[DFT-r2SCAN] tetragonal Pt8W [No. 139], (001) surface, 7.8 Å thick: surface energy = 2.32 J/m2
[PET-OMat-S (machine-learned potential)] LaNi2In [P63/mmc], (11-20) surface, 11.0 Å film: surface energy = 1.07 J/m2
[PET-OMat-S (machine-learned potential)] Fe7Ni2 [P-3m1], (0001) surface, 14.6 Å film: surface energy = 2.65 J/m2
[PET-MAD-S 1.6 (machine-learned potential)] tetragonal AlCu4Sc5 [No. 123], (110) surface, 9.1 Å thick: surface energy = 1.44 J/m2